Computed values

VPt2S2Se4 (space group #156), spins ferromagnetic
functional: rev-vdW-DF2
net magnetization: 0.13 μ_B/atom

Nb2Ta2S7Te (space group #6), on the lattice of Nb2Re2S7Te
functional: TASK
mean density of states in a window of roughly ±0.4 eV centred on EF: 0.550 states/eV per atom

MnGa2Se4 (space group I-4), +0.5% uniaxial strain along [001]
functional: r²SCAN
lowest photon energy hν with α ≥ 10 μm⁻¹: 2.881 eV
R(589 nm): 24.19 %
refractive index at 589 nm: 2.934
589 nm extinction coefficient: 0.073
refractive index at 193 nm: 2.140
193 nm extinction coefficient: 1.843

NpAl3 (space group #221), +1.5% uniaxial strain along [110]
functional: r²SCAN
remark: not the ground state
mean density of states in a window of roughly ±0.2 eV centred on EF: 1.026 states/eV per atom
mean Fermi velocity ⟨vF⟩: 2.505 10⁵ m/s
near-EF spin polarization: 60.08 %
largest on-site spin moment: 3.431 Bohr magnetons
strain energy Es: 2.194 meV per atom
axial stress under uniaxial loading (tensile positive): 2.444 GPa
experimental value: unstrained NpAl3 (AuCu3 type, Pm-3m): ordered moment = 1.2 μB (for Np, neutron diffraction or Mössbauer)

NaLi2AcBi2 (space group #164)
functional: HSE06
calculated direct gap Eg,dir: 1.377 eV
mh* (harmonic average over directions): 0.177 m_e

LiTiSn2O6 (space group #87)
functional: r2SCAN+SOC
mean density of states in a window of roughly ±0.2 eV centred on EF: 0.238 states/eV per atom

InVO4 (indium vanadate) (space group #63)
functional: DSH
calculated band gap Eg: 6.41 eV

PtTaNbTe6 (space group #8)
functional: r2SCAN+rVV10
shortest bond length from Te to its first coordination sphere: 2.616 Å
distance from Te to its farthest first-shell neighbor: 2.952 Å

C2H6Se6 (space group P21/c), -0.5% uniaxial strain along [010]
functional: HSE06+D3
CBM effective mass: 1.79 m_e

SrCd2F6 (space group #12)
functional: LC-ωPBE
calculated band gap Eg: 11.43 eV

Y3ScO6 (space group #146), +1.6% uniaxial strain along [0001]
functional: AK13
calculated band gap Eg: 5.31 eV

AuSnBi (space group #5)
functional: r²SCAN
mean density of states in a window of roughly ±0.2 eV centred on EF: 0.434 states/eV per atom